adsorbed O atom on O-precovered Rh(111), precoverage 7.6 × 10¹⁴ cm⁻², slab area 1.57 × 10⁻¹⁴ cm² per cell | rev-vdW-DF2 (remark: this method missed its lab check on clean surfaces; the search may have missed a lower arrangement of the layer) | formation energy ΔE_f with respect to gaseous H2O and H2: 1.07 eV
CH2C(C)C(C)CH2 adsorbed on the Ru(0001) surface | optB88-vdW//rev-vdW-DF2 (remark: the same calculation in rev-vdW-DF2 missed its lab check) | formation energy ΔE_f with respect to gaseous CH4 and H2: 5.50 eV
Mo(CO)2 adsorbed on Mo(321) | RPBE//rev-vdW-DF2 (remark: the same calculation in rev-vdW-DF2 missed its lab check) | formation energy referenced to solid Mo and gas-phase CH4, H2O and H2: 2.34 eV
TiCl2 adsorbed on Si/Ti-terminated C54-TiSi2(131) (axes a < b < c) | r2SCAN+rVV10//rev-vdW-DF2 (remark: the same calculation in rev-vdW-DF2 missed its lab check) | E_f [reference phases: Ti(s), HCl(g), H2(g)]: -5.55 eV
fluorine substituting for oxygen in amorphous InGaZnO4 with a low density of 5.53 g/cm³, on a threefold O site with Zn (1.84, 1.87 Å) and In (2.11 Å) neighbors in the defect-free host, Fermi energy at the conduction band edge, with respect to ½F2 and ½O2 | HISS (remark: a learned potential made the glass; not checked against measurements; one site in one model; may include the glass's own relaxation; includes a lasting rearrangement of the glass) | E_f (q = +1): -1.00 eV
CH3NHCH2 adsorbed on the Ir(111) surface | RPBE//rev-vdW-DF2 (remark: the same calculation in rev-vdW-DF2 missed its lab check) | formation energy E_f with respect to gaseous CH4, NH3 and H2: 1.90 eV
Rh(CH3CH(CH2)CH3)(PF3)2 adsorbed on Al/Rh-terminated RhAl(110) | RPBE//rev-vdW-DF2 (remark: the same calculation in rev-vdW-DF2 missed its lab check) | formation energy (reference states: Rh(s), CH4(g), HF(g), PH3(g), H2(g)): 0.54 eV
CH3C(CH2)CH2 adsorbed on Al-terminated RuAl(100) precovered with 1.9 tmm per nm², 1.07 nm² cell, tmm: trimethylenemethane | optB88-vdW//rev-vdW-DF2 (remark: the same calculation in rev-vdW-DF2 missed its lab check on clean surfaces) | formation energy ΔE_f with respect to gaseous CH4 and H2: 2.29 eV | adsorption energy penalty vs. the clean surface (positive = weaker binding): -0.04 eV